{"formula": "Ru₂GeSn", "sg": "#123", "case": "neutral ruthenium antisite on the tin site (Ru_Sn), pure-element reservoirs, 32-atom supercell", "xc": "GGA-PBEsol", "defect formation enthalpy ΔHf [eV]": 1.47}
{"formula": "SnGeSi₂O₈", "sg": "#6", "xc": "MACE-MPA-0 (machine-learned potential)", "average volume per atom [A^3/atom]": 9.5}
{"formula": "TiTaPtAl₃", "sg": "#38", "case": "(110) slab, 8.2 Å thick film", "xc": "PET-OMAD-S (machine-learned potential)", "surface energy γ [J m⁻²]": 2.15}
{"formula": "HfPTe", "sg": "#12", "case": "neutral phosphorus self-interstitial (Pᵢ), pure-element reservoirs, 30-atom supercell", "xc": "r2SCAN+SOC", "remark": "doubtful: it includes the strain energy of another functional's geometry", "defect formation enthalpy ΔHf [eV]": 3.14}
{"formula": "AsOF", "sg": "#4", "xc": "HSE06+D3(BJ)", "calculated largest energy gap near the Fermi level [eV]": 4.932, "calculated energy separation between the highest filled and lowest empty states [eV]": 4.932}
{"formula": "Mo₂STe₃", "sg": "#156", "case": "neutral oxygen in an interstitial position (Oᵢ), 36-atom simulation cell", "xc": "TM", "remark": "doubtful", "cell spin magnetic moment [μB]": 0.190, "maximum site-projected spin moment [μB]": 0.029}
{"formula": "Ba₆ScAl₃O₁₂", "sg": "#38", "xc": "SevenNet-0 (machine-learned potential)", "remark": "doubtful: the cell and its end members may not have kept one structure", "energy relative to the composition-weighted average of Ba₃Al₂O₆ and Ba₃Sc₂O₆ in their I4/mmm forms [meV atom⁻¹]": -0.515}
{"formula": "LaScRhSi2", "sg": "I-4m2", "xc": "r2SCAN+SOC", "D(E) averaged from about 0.2 eV below to about 0.2 eV above EF [states/eV per atom]": 0.484}
{"formula": "BaRuCoO5", "sg": "C2/c", "case": "neutral O vacancy (site 1 of 3), 32-atom cell", "xc": "r²SCAN", "remark": "doubtful", "cell spin magnetic moment [μB]": 3.998, "maximum site-projected spin moment [μB]": 2.682}
{"formula": "NaScP₂S₆", "sg": "#43", "case": "sulfur-site bismuth (Bi_S) (site 2 of 3), site fraction 1/24", "xc": "DFT-LDA", "remark": "doubtful", "calculated largest energy gap near the Fermi level [eV]": 1.130}
{"formula": "Zr₂CoSi", "sg": "#26", "xc": "optB88-vdW", "remark": "doubtful: it includes the strain energy of another functional's geometry", "formation energy [eV per atom]": -0.65}
{"formula": "LiRaAgAs2", "sg": "I-4m2", "case": "(100) surface, 6.9 Å film", "xc": "HSE", "remark": "doubtful: it includes the strain energy of another functional's geometry", "surface energy γ [J m⁻²]": 0.71}
{"formula": "SrMgAgAl₂", "sg": "#44", "xc": "GGA-PBEsol", "average volume per atom [A^3/atom]": 22.8}
{"formula": "Ba₃MgGe₂", "sg": "#72", "case": "(010) slab, 15.3 Å thick film", "xc": "GGA-PBEsol", "ionization potential [eV]": 2.00}
{"formula": "CaY₂Au₃", "sg": "#123", "case": "gold-site platinum (Pt_Au) (14-fold site), site fraction 1/12", "xc": "HSE", "substitutional energy [eV]": -0.76}
{"formula": "CaNiIn₂", "sg": "#63", "xc": "r²SCAN", "D(E) averaged from about 0.2 eV below to about 0.2 eV above EF [states/eV per atom]": 0.435}